Calculated properties

Within HSE, CsBiS2 (#166) is found to have a computed E_g^dir of 2.37 eV and a computed electronic band gap E_g with SOC included of 1.42 eV. Experimentally, CsBiS2 (β, CsSbS2 type, P21/c) has a band gap of 1.43 eV. Experimentally, CsBiS2 (γ) has a band gap of 1.1 eV.
Within r²SCAN, Cr4Re (I4/m) is found to have a cell volume per atom of 13 A^3/atom.
Y3Mg2Tl (P-3m1) was studied in r²SCAN, where its mass per unit volume equals 5.29 g cm⁻³, its energy above the lowest-energy combination of other phases equals 15 meV per atom, its cohesive energy of the solid equals 3.24 eV per atom and its Fermi-level density of states equals 0.78 per eV per atom.
Within r2SCAN+rVV10, Bi2AsS (#166) is found to have a mass per unit volume of 8.45 g cm⁻³, an energy above the lowest-energy combination of other phases of 130 meV per atom, a cohesive energy of the solid of 2.89 eV per atom and a Fermi-level density of states of 0.46 per eV per atom.
Within r2SCANh, Mg15ZnW8O40 (Cm) is found to have a cell volume per atom of 12 A^3/atom.
SrMg2Ga2N4 (100) (#83) was studied in r²SCAN, where its γ_surf equals 1.4 J/m^2.
Be2Si2As3P (11-1) (#5) was studied in r2SCAN+rVV10, where its electron affinity (semilocal DFT) equals 4.24 eV and its ionization potential (semilocal DFT) equals 5.44 eV.
The neutral V_Y defect in Y2IrGe2 (#12) was studied in r²SCAN, where its change in net magnetic moment per vacancy equals 0.00 Bohr magnetons.
Cs2Se3 (#36) was studied in the study of doping limits (r2SCAN+rVV10, against HSE06's band edges), where its n-type doping limit (E_CBM − E_F) equals -0.25 eV and its p-type pinning level E_pin − E_VBM equals -0.55 eV.
Within r²SCAN, LiEuCu2As2 (#164) is found to have an elongation of the equilibrium crystal shape of 1, an equilibrium crystal shape (ECS) flatness of 1.3, a proportion of the equilibrium particle surface occupied by the dominant facet type of 50 %, a weighted surface energy of the Wulff shape of 0.73 J/m^2, a formation energy of a 5 nm nanoparticle of -0.645 eV per atom and a particle sphericity from the Wulff construction of 0.88.
CaHf(PO4)2 (#12) was studied in an optimally tuned hybrid with spin-orbit coupling, where its computed bandgap energy equals 8.1 eV.
CaLaGaMoO6 (#7) was studied in r2SCAN+U, where its cell volume per atom equals 12 A^3/atom.